optB88-vdW//r2SCAN+rVV10 gives the reaction O-[C4H12NSi]* + Ti(NMe2)4 → O-Ti(NMe2)3* + [C4H12NSi]NMe2 (Ti(NMe2)4 = tetrakis(dimethylamido)titanium) at a full inhibitor layer of bis(dimethylamino)dimethylsilane (bound by SiMe2(NMe2)2 + H* → SiC4H12N* + C2H7N; 2.1 per nm²), less one molecule per cell, on OH-terminated amorphous SiO2 (4.1 OH nm⁻²) (1.45 nm² cell) (remark: not checked against measurements; one patch of a glass that a learned potential made; the reference layer relaxed to a lower form; the slab has a lower form) a final-state energy with products adsorbed, relative to reactants at infinite separation of -0.32 eV and a net reaction energy with reactants and products at infinite separation of -0.23 eV.

r2SCAN+rVV10//rev-vdW-DF2 predicts that the surface reaction WO2Br2_ads → WO2Br_ads + Br_ads on single-crystal W(110) (remark: this method puts whole depositions too far uphill; a bond is so stretched that an adsorbate may be little more than its pieces) has a reaction energy E_rxn, non-interacting separate adsorbates of -0.32 eV.

rev-vdW-DF2 gives the reaction cyclo[C(CH2CH3)CH2CH2CH2CH2]* → cyclo[C(CH2CH3)CH2CH2CH2CH]* + H* on Ni/Si-terminated NiSi(010) (axes b < a < c) (remark: not checked against measurements) a reaction energy E_rxn, non-interacting separate adsorbates of -0.60 eV.

RPBE//rev-vdW-DF2 predicts that CHCHCCO* → CHCHC* + CO* on Ru(10-15) (remark: not checked against measurements) has a reaction energy E_rxn, non-interacting separate adsorbates of -1.07 eV.

RPBE//rev-vdW-DF2 predicts that N2_ads → 2 N_ads on Mo(110) (CN precoverage = 5.3 nm⁻²) (1.12 nm² cell) (remark: not checked against measurements; the layer rearranges into a higher form than its reference, and a lower one may exist) has a reaction energy E_rxn, non-interacting separate adsorbates of -1.88 eV.

r2SCAN+rVV10//rev-vdW-DF2 gives dissociation of adsorbed CH3C(O)CHCCH2 into adsorbed CH3CCHCCH2 and an adsorbed O atom on Si-terminated PtSi(011) (axes b < a < c) (remark: not checked against measurements; the surface itself rearranges) a reaction energy E_rxn, non-interacting separate adsorbates of -0.19 eV.

rev-vdW-DF2//r2SCAN+rVV10 gives the reaction CH3* + H* → CH4(g) (recombinative desorption) at neighbouring atoms of two dimers in one row (Si-CH3 and Ge-H) on otherwise H-passivated Si(001)-2×1 surface (2.36 nm² cell) (remark: not checked against measurements; a state with two lone dangling bonds may have a lower, spin-polarized form) an energy of reaction to the separated products of 1.71 eV, a reaction energy to the adsorbed products, before desorption of 1.59 eV and a desorption energy of the gas-phase product of 0.11 eV.

r2SCAN+rVV10//rev-vdW-DF2 predicts that the reaction Al(CH3)2ClI* → Al(CH3)2Cl* + I* on Al-terminated γ-TiAl(110) (remark: this method puts whole depositions too far uphill; the slab's lower magnetic state isn't used) has a reaction energy E_rxn, non-interacting separate adsorbates of -0.30 eV.

rev-vdW-DF2 gives the decomposition of chemisorbed or physisorbed Hf(NH2)I2 to surface-bound Hf(NH)I2 and H on Hf/N-terminated HfN(100) (remark: this method puts whole depositions too far uphill; the program warned about an electronic state) a reaction energy E_rxn, non-interacting separate adsorbates of -0.32 eV.

rev-vdW-DF2 gives the reaction SiCl2N(CH3)2* → SiClN(CH3)2* + Cl* on Si-terminated C49-TiSi2(021) (axes a < c < b) (remark: not checked against measurements) a reaction energy E_rxn, non-interacting separate adsorbates of -0.64 eV.

r2SCAN+rVV10//rev-vdW-DF2 predicts that HCOOH* → HCO* + OH* on Ir(111) (remark: not checked against measurements) has a reaction energy E_rxn, non-interacting separate adsorbates of 0.00 eV.

optB88-vdW//rev-vdW-DF2 predicts that the elementary step CHC* → CH* + C* on the Mo/N termination of β-Mo2N(001) (remark: not checked against measurements) has a reaction energy E_rxn, non-interacting separate adsorbates of -1.12 eV.

HSE06-D3(BJ)//r2SCAN+rVV10 predicts that the reaction H* + H* → H2(g) (recombinative desorption) with one atom from each of two neighbouring top atoms that aren't dimerised (GeH-H and SnH-H) on H-covered Ge(001)-2×1 (2.56 nm² cell) (remark: not checked against measurements) has an energy of reaction to the separated products of -0.23 eV, a reaction energy to the adsorbed products, before desorption of -0.29 eV and a desorption energy of the gas-phase product of 0.06 eV.

rev-vdW-DF2//r2SCAN+rVV10 gives the ligand transfer F* + BCl3 → Cl* + BFCl2, which hands Cl to a top Al atom (originally bonded to 3 O and 3 F) on fluorinated α-Al2O3 (0001) surface with an F coverage of 15.3 nm⁻² (1.37 nm² cell) (remark: not checked against measurements; a surface atom is also pulled from its site) an energy of reaction from the isolated reactants to the adsorbed products, without desorption of 1.60 eV.

rev-vdW-DF2 gives the surface reaction BH2Cl_ads → BH2_ads + Cl_ads on single-crystal Ni(111) (remark: not checked against measurements) a reaction energy E_rxn, non-interacting separate adsorbates of -0.34 eV.

optB88-vdW//rev-vdW-DF2 gives the elementary step CH3C* → CH2C* + H* on the Si-terminated (210) surface of TiSi (cell with b < c < a) (remark: not checked against measurements) a reaction energy E_rxn, non-interacting separate adsorbates of 0.32 eV.

rev-vdW-DF2//r2SCAN+rVV10 predicts that the reaction O-H* + MoCl5 → O-MoCl4* + HCl at a full inhibitor layer of butanethiol (bound by BuSH + OH* → C4H9S* + H2O; 2.7 per nm²), less one molecule per cell, on amorphous TiO2 with 4.1 OH per nm² (1.46 nm² cell) (remark: not checked against measurements; one patch of a glass that a learned potential made; other bonds change too; the separated products may be too high) has a net reaction energy with reactants and products at infinite separation of -1.08 eV.

rev-vdW-DF2 predicts that the reaction Mo(OH)Cl4* → MoCl4* + OH* on Si-terminated Mo3Si(110) (remark: this method puts whole depositions too far uphill) has a reaction energy E_rxn, non-interacting separate adsorbates of -0.16 eV.

rev-vdW-DF2 gives the decomposition of adsorbed Al(iPr-amd)I2 to adsorbed AlI2 and adsorbed N,N'-diisopropylacetamidinate on the CoAl(110) surface terminated by both aluminum and cobalt (iPr-amd: N,N'-diisopropylacetamidinate) (remark: this method puts whole depositions too far uphill; an adsorbate has partly split; a bond is so stretched that an adsorbate may be little more than its pieces) a reaction energy E_rxn, non-interacting separate adsorbates of 0.88 eV.

rev-vdW-DF2 on r2SCAN+rVV10 geometries predicts that the reaction Zn-O + H2O → Zn-OH + H-O of one molecule with one Zn-O bond in Zn2SiO4 (amorphous) (at one 2.09 Å bond picked for a low product, with the attacked Zn bonded to 4 O, and the leaving O to 1 Si and 2 Zn at angles of 97° and 137° to the bond) (remark: the same calculation in r2SCAN+rVV10 missed its lab check on reaction energies; a learned potential made the glass; other bonds change too; the search is unsure in glasses with a metal; includes a settling of the glass itself) has an energy change on reaction, starting from the free gas and the gas-free glass (negative when favoured) of -1.25 eV.

optB88-vdW//rev-vdW-DF2 gives the reaction Ru(Me-amd)2* → Ru(CH3NC(CH3)NCH2)(Me-amd)* + H* on Al-terminated RuAl(100) (Me-amd: N,N'-dimethylacetamidinate) (remark: this method puts whole depositions too far uphill) a reaction energy E_rxn, non-interacting separate adsorbates of -0.17 eV.

r2SCAN+rVV10 gives the reaction B-O + H2O → B-OH + H-O of one molecule with one B-O bond in BPSG (Si28B6P4O75 model, Si:B:P = 14:3:2) (mean over 3 typical bonds) (remark: this method missed its lab check on reaction energies; the glass is a bond-switching model) an energy change on reaction, starting from the free gas and the gas-free glass (negative when favoured) of -0.31 eV.

optB88-vdW//rev-vdW-DF2 predicts that scission of SiHI2* into SiHI* and I* on Si-terminated MnP-type RhSi(011) (cell axes ordered b < a < c) (remark: not checked against measurements) has a reaction energy E_rxn, non-interacting separate adsorbates of -0.30 eV.

r2SCAN+rVV10//rev-vdW-DF2 gives Ti(C6H6)(NH3)(ads) → Ti(C6H6)(ads) + NH3(ads) on mixed-terminated (N/Ti) TiN(100) (remark: this method puts whole depositions too far uphill) a reaction energy E_rxn, non-interacting separate adsorbates of 0.12 eV.